DFT results

| Crystal | Case | Functional | Remark | Result |
|---|---|---|---|---|
| Σ5 (001) coincidence-site-lattice twist boundary decorated with aluminum in body-centred cubic molybdenum | taking the place of molybdenum atoms, 2.01 solute atoms per square nanometre | LAK + Landauer transport | the same calculation in r2SCAN missed its lab check on pure metals' clean boundaries; may not be converged | additional specific resistance due to the solute 0.1 fΩ m²; areal resistance 1.28 fΩ m²; mean electron reflection probability 60.5 %; ballistic Landauer conductance per unit area 0.4717 ×10¹⁵ S/m² |
| an O vacancy in amorphous InGaZnO4 | 168-atom sample no. 8 | r²SCAN + transition-state theory | a learned potential made the glass; not checked against measurements; corrected for the glass's own relaxation; a lower path may be missing | log10 of the defect diffusion coefficient in cm²/s at 100 °C, with the Fermi level at the CBM and trapping at charge 0 -18.8; log10 of the defect diffusion coefficient in cm²/s at 200 °C, with the Fermi level at the CBM and trapping at charge 0 -15.1; log10 of the defect diffusion coefficient in cm²/s at 300 °C, with the Fermi level at the CBM and trapping at charge 0 -12.8; log10 of the defect diffusion coefficient in cm²/s at 400 °C, with the Fermi level at the CBM and trapping at charge 0 -11.2 |
| gaseous CoOBr | name: bromooxocobalt | B2GP-PLYP-D3(BJ)//ωB97X-D3(BJ) | not checked against measurements | AIE (cation rearranges) 10.59 eV; VEA 2.53 eV; adiabatic electron affinity Eea 2.55 eV; vertical photodetachment energy of the anion 2.62 eV |
| Ir_3 cluster on the clean RuO2(110) surface | lowest in energy among the flat-lying isomers | DFT-PBEsol | the slab's magnetism may be an artefact | shortest Ir-Ir distance in the cluster 2.31 Å; shortest bond length to surface O 1.91 Å; sum of the Bader charges of the cluster atoms 1.02 e; cluster net spin magnetic moment from Hirshfeld analysis 0.5 μB; metal–support adhesion energy of the whole cluster, with the free cluster held in its adsorbed shape (positive if bound) 8.25 eV |